With r2SCAN+U+rVV10, we obtain for CoNbI6 (R3) a mean atomic volume of 35.5 Å3/atom.

Calculations on Mg5Ir2Pt (R-3m) with r2SCAN yield a mean atomic volume of 15.9 Å3/atom.